Computed values

Hf3Te4 (#12) / r²SCAN+rVV10 / ε2^inter(0.5 eV): 31 / ε2^inter(0.75 eV): 38 / ε2^inter(1 eV): 23 / ε2^inter(1.25 eV): 13 / ε2^inter(1.5 eV): 8.0 / ε2^inter(2 eV): 6.2
BiCuS (Pnma) / r2SCAN / ε2^inter(3 eV): 14 / ε2^inter(5 eV): 9.0
Y4GeP3 (#221) / r2SCAN / ε2^inter(3 eV): 7.1 / ε2^inter(5 eV): 8.5
WMoRhPt (#47) / r2SCAN / ε2^inter(0.5 eV): 44 / ε2^inter(0.75 eV): 38 / ε2^inter(1 eV): 35 / ε2^inter(1.25 eV): 40 / ε2^inter(1.5 eV): 45 / ε2^inter(2 eV): 36